{"compound": "Ge4Si(100) surface", "space_group": "#12", "system": "d_slab = 11.5 Å, hydrogen termination", "method": "DFT (PBEsol)", "ionization energy [eV]": 4.55}
{"compound": "SrH2", "space_group": "Fm-3m", "method": "r2SCAN meta-GGA", "lattice constant a [angstrom]": 5.860, "density [g cm⁻³]": 2.959, "average nearest-neighbor distance [angstrom]": 2.537, "H–neighbour distance averaged over the 4 closest atoms [angstrom]": 2.537, "experiment": "SrH2 (distorted PbCl2 type, Pnma): density = 3.27 g/cm³"}
{"compound": "beta-Ge3N4", "space_group": "P63/m", "system": "neutral Ge vacancy, 28-atom cell, Ge-rich", "method": "DFT (PBEsol)", "ΔEf [eV]": 9.42}
{"compound": "O4SiSn", "space_group": "#65", "system": "neutral silicon monovacancy (VSi), 24-atom host supercell", "method": "r2SCAN meta-GGA", "mean outward NN displacement Δr around the defect [angstrom]": 0.210, "maximum host-atom displacement [angstrom]": 0.354}
{"compound": "HfO16Ti6Zr", "space_group": "#47", "method": "DFT (PBEsol)", "electron band mass [m_0]": 0.98}
{"compound": "Hf2N8Si3Zr", "space_group": "#1", "method": "PET-OMat-S (machine-learned potential)", "heat of formation [eV per atom]": -1.19}
{"compound": "CdNa2Pb", "space_group": "#216", "system": "neutral cadmium monovacancy (VCd), supercell size: 32 atoms, reference: pure elements", "method": "PBE+D3(BJ)", "remark": "doubtful: it includes the strain energy of another functional's geometry", "ΔEf [eV]": 0.94}
{"compound": "As4Bi3Ga4In4Sb", "space_group": "#160", "method": "DFT (PBEsol)", "alloy formation enthalpy from the R3m parent compounds InGaAsBi and InGaAsSb [meV atom⁻¹]": 1.297, "highest phonon frequency at q = 0 for the cell used in the calculation [cm^-1]": 237.0}
{"compound": "O4SnV", "space_group": "#65", "system": "neutral vanadium monovacancy (v_V), supercell size: 24 atoms, reference: pure elements", "method": "LAK", "remark": "doubtful: it includes the strain energy of another functional's geometry", "ΔEf [eV]": 9.51}
{"compound": "I-Cu2S4W", "system": "two-dimensional structure, 1 layer thick", "method": "PBE+D3(BJ)", "hole effective mass (harmonic mean over directions) [m_0]": 0.572}
{"compound": "MoS4Ta", "space_group": "#187", "method": "PBE+rVV10L", "D(E) averaged from about 0.4 eV below to about 0.4 eV above EF [states/eV per atom]": 0.331}
{"compound": "chalcopyrite Sb2SnZn(110) surface", "system": "6.7 Å thin film", "method": "PET-MAD-S 1.6 (machine-learned potential)", "E_surf [J/m2]": 0.56}
{"compound": "Ge2Sn", "space_group": "#8", "method": "DFT-LDA", "remark": "doubtful: it includes the strain energy of another functional's geometry", "heat of formation [eV per atom]": 0.05}
{"compound": "BiLi2NbO6", "space_group": "#148", "method": "vdW-DF-cx", "electron band mass [m_0]": 0.75}
{"compound": "Mo2W(100) surface", "space_group": "#69", "system": "6.3 Å thin film", "method": "DFT (PBE)", "vacuum work function [eV]": 3.97}
{"compound": "RuNiAl2", "space_group": "P4/mmm", "method": "DFT (PBE)", "remark": "without LO-TO splitting", "maximum zone-center phonon frequency (no LO-TO splitting) [cm^-1]": 370}
{"compound": "CsGaS2-mC16(001) surface", "system": "5.5 Å thin film", "method": "PBE+D3", "remark": "doubtful: it includes the strain energy of another functional's geometry", "E_surf [J/m2]": 0.45}
{"compound": "fcc Ca", "space_group": "Fm-3m", "system": "(110) surface, 5.8 Å film", "method": "PBE+D3(BJ)", "remark": "doubtful: it includes the strain energy of another functional's geometry", "E_surf [J/m2]": 0.66}
{"compound": "HfS4Ti", "space_group": "#10", "method": "DFT (PBE)", "remark": "doubtful: it includes the strain energy of another functional's geometry", "alloy formation enthalpy from the P-3m1 parent compounds HfS2 and TiS2 [meV atom⁻¹]": 16.29}
{"compound": "PtNiAl2", "space_group": "Pmn21", "system": "(100) surface, 8.3 Å film", "method": "SCAN", "remark": "doubtful: it includes the strain energy of another functional's geometry", "E_surf [J/m2]": 1.97}
{"compound": "Ti2Ag", "space_group": "I4/mmm", "system": "(001) surface, 18.1 Å film", "method": "DFT (PBE)", "average nearest-neighbor distance [angstrom]": 2.851, "height difference between the highest and lowest nuclei in the film [angstrom]": 16.05, "shortest nearest-neighbor distance [angstrom]": 2.793}
{"compound": "Cs2AgInCl6 double perovskite", "space_group": "Fm-3m", "system": "neutral Cl vacancy, 30-atom cell, from the pure elements", "method": "vdW-DF", "remark": "doubtful: it includes the strain energy of another functional's geometry", "ΔEf [eV]": 2.69}
{"compound": "RbKS3", "space_group": "Cmc21", "system": "(100) surface, 14.7 Å film", "method": "HSE06@PBE", "calculated electronic band gap [eV]": 2.41}
{"compound": "orthorhombic BCr(001) surface", "system": "8.7 Å thin film", "method": "DFT (PBE)", "remark": "doubtful", "vacuum work function [eV]": 4.60, "experiment": "BCr (Cmcm): work function = 3.03 eV (298 K)"}